{"formula": "Pca2_1 Hf0.5Zr0.5O2(001) ferroelectric capacitor with RuAl(110) top and bottom electrodes in short circuit", "case": "8 cation planes thick, ordered alloy, CsCl-type RuAl strained to the film, abrupt single-domain model, polarization referenced to cubic fluorite, 1/2 H added per outermost cation at the top interface, P pointing toward the top interface", "xc": "TASK on r²SCAN+rVV10 geometries", "remark": "not checked against measurements", "out-of-plane electric field in the film (negative if it opposes the polarization) [MV/cm]": 1.5}
{"formula": "zero-bias MIM junction of FE Hf0.5Zr0.5O2(001) (Pca2_1) with Ni(110) on both sides", "case": "8-cation-layer film, cation-ordered, fcc Ni electrodes strained to the film's lattice, monodomain, sharp interfaces, polarization referenced to the cubic fluorite phase", "xc": "RPBE on r²SCAN+rVV10 geometries", "remark": "not checked against measurements", "out-of-plane electric field in the film (negative if it opposes the polarization) [MV/cm]": 5.2}
{"formula": "ferroelectric Pca2_1 Hf0.5Zr0.5O2(001) film sandwiched between Ta-terminated TaN(111) electrodes under short-circuit conditions", "case": "8 cation layers thick, ordered alloy, rock-salt TaN strained to match the film, abrupt interfaces, single domain, polarization referenced to cubic fluorite, 1/2 extra F per outermost cation at the top interface, polarization pointing toward that interface", "xc": "LDA on r²SCAN+rVV10 geometries", "remark": "not checked against measurements; an electrode reconstructed", "out-of-plane electric field in the film (negative if it opposes the polarization) [MV/cm]": -0.6}
{"formula": "short-circuited TiN(111)/Al0.67Sc0.33N(0001)/TiN(111) capacitor with a wurtzite film and Ti-terminated electrodes", "case": "8 cation planes thick, ordered alloy with zigzag chains of the rarer cation, rock-salt TiN strained to fit the film, abrupt single-domain model, with 1/3 H added for each outermost cation at its top interface, polarized toward the top interface", "xc": "RPBE on r²SCAN+rVV10 geometries", "remark": "not checked against measurements; the electrode is strained by up to 5.6%", "out-of-plane electric field in the film (negative if it opposes the polarization) [MV/cm]": 4.1}
{"formula": "a shorted capacitor of polar (Pca21) Hf0.5Zr0.5O2 (001) between Si-ended CoSi2(001) electrodes", "case": "8 cation planes thick, ordered alloy, fluorite-type CoSi2 strained to fit the film, abrupt single-domain model, polarization counted from cubic fluorite, with 1/2 O added and 1/2 H added for each outermost cation at its top interface, polarized toward the top interface", "xc": "TASK on r²SCAN+rVV10 geometries", "remark": "not checked against measurements; the electrode is strained by up to 5.1%; an electrode reconstructed", "out-of-plane electric field in the film (negative if it opposes the polarization) [MV/cm]": -7.0}
{"formula": "ferroelectric Pca2_1 Hf0.5Zr0.5O2(001) film sandwiched between O-terminated RuO2(100) electrodes under short-circuit conditions", "case": "8 cation planes thick, ordered alloy, rutile RuO2 strained to fit the film, abrupt single-domain model, polarization counted from cubic fluorite, with 1/2 O removed for each outermost cation at its top interface, polarized away from the top interface", "xc": "TASK on r²SCAN+rVV10 geometries", "remark": "not checked against measurements; sensitive to spin", "out-of-plane electric field in the film (negative if it opposes the polarization) [MV/cm]": -2.0}
{"formula": "zero-bias MIM junction of FE Hf0.5Zr0.5O2(001) (Pca2_1) with Mo(111) on both sides", "case": "single-domain ordered-alloy slab with 8 cation planes, bcc molybdenum strained to fit it, atomically abrupt interfaces, polarization measured from the cubic fluorite structure", "xc": "r²SCAN+rVV10", "remark": "not checked against measurements; the electrode is strained by up to 6.3%; an electrode reconstructed", "out-of-plane electric field in the film (negative if it opposes the polarization) [MV/cm]": 6.3}
{"formula": "ferroelectric Pca2_1 Hf0.5Zr0.5O2(001) film sandwiched between O-terminated IrO2(100) electrodes under short-circuit conditions", "case": "8 cation planes thick, ordered alloy, rutile IrO2 strained to fit the film, abrupt single-domain model, polarization counted from cubic fluorite, with 1/2 O added for each outermost cation at its top interface, polarized toward the top interface", "xc": "r²SCAN+rVV10", "remark": "not checked against measurements; an electrode reconstructed", "out-of-plane electric field in the film (negative if it opposes the polarization) [MV/cm]": 4.1}